* Al2GaMgSr (space group Imm2): r²SCAN volumetric mass density 3.431 g/cc, average distance from each atom to its closest neighbor 2.789 Å, lattice constant a 4.418 Å, length of lattice vector b 4.450 Å, unit cell dimension c 11.60 Å, Ga-site bond length averaged over the 5 nearest neighbours 2.688 Å
* calcium ferrite-type strontium scandate: r²SCAN volumetric mass density 4.598 g/cc, average distance from each atom to its closest neighbor 2.163 Å, lattice constant a 9.697 Å, length of lattice vector b 3.186 Å, unit cell dimension c 11.29 Å, mean nearest-neighbour (NN) distance of scandium for a coordination number of 6 2.140 Å [expt.: density 4.59 g/cm³]
* barium metaniobate (BaNb2O6) (space group P4/mmm): r²SCAN volumetric mass density 5.452 g/cc, average distance from each atom to its closest neighbor 2.069 Å, lattice constant a 3.969 Å, unit cell dimension c 8.105 Å, Nb-site bond length averaged over the 6 nearest neighbours 2.004 Å [expt.: BaNb2O6 (phase not stated): density 5.44 g/cm³]
* Cs2PuBr3Cl3 (space group P1): GGA-PBEsol volumetric mass density 4.644 g/cc, average distance from each atom to its closest neighbor 2.876 Å, lattice constant a 6.205 Å, length of lattice vector b 7.512 Å, unit cell dimension c 7.539 Å, mean nearest-neighbour (NN) separation for chlorine 2.564 Å